{"formula": "ReS6V2", "sg": "Cm", "case": "using the Ta2ReS6 cell parameters", "xc": "vdW-DF-C09", "computed electronic band gap [eV]": 0.0}
{"formula": "t-zirconium dioxide", "case": "[100]–[001] shear strain: +2.25%", "xc": "vdW-DF", "electron band mass [m0]": 0.85}